Computed values

Q: What does PBEsol give for Hf2IrSi2 [P4/mbm]?
A: The mean atomic volume is 16 Å3/atom.

Task: estimate the HISS result for the (001) surface plane of La-Ni-In compound LaNi<sub>4</sub>In<sub>6</sub> [I-42m] (9.5 Å film).
Answer: electronic density of states near the Fermi level (within about 0.2 eV) 0.546 states/eV per atom

Task: estimate the r²SCAN result for the Mo<sub>Ir</sub> defect in B2 AlIr (6.25% Mo).
Answer: unit-cell parameter a 2.998 Å, mean dopant–neighbour distance over the 8 closest atoms 2.572 Å and change in average atomic volume 0.550 %

Q: What does HSE06 give for Cd5S2Se3 [Imm2]?
A: The mean atomic volume is 28 Å3/atom.

Task: estimate the PBEsol result for the (10-11) surface plane of chromium palladium carbide Cr<sub>2</sub>Pd<sub>2</sub>C [R-3m] (4.8 Å film).
Answer: electron work function 4.6 eV

Q: What does r²SCAN give for the neutral Va<sub>Ba</sub> defect (site 2 of 2) in barium hafnium molybdenum oxide Ba<sub>3</sub>Hf<sub>2</sub>MoO<sub>9</sub> [P-3m1] (30-atom cell)?
A: The electronic density of states near the Fermi level (within about 0.4 eV) is 0.215 states/eV per atom, the degree of spin polarisation around E<sub>F</sub> is 78.52 %, the total magnetic moment per cell is 2 μ_B and the maximum spin magnetic moment on a single atom is 0.940 μ_B.

Task: estimate the PBEsol result for the Y-Cu-Zn-Ag compound Y<sub>3</sub>CuZnAg [I4/mmm].
Answer: formation energy -0.3 eV atom⁻¹

Task: estimate the r²SCAN result for the (100) surface plane of strontium indium aluminum silicide Sr<sub>3</sub>InAlSi<sub>2</sub> [Imm2] (8.5 Å film).
Answer: specific surface energy 0.9 J/m2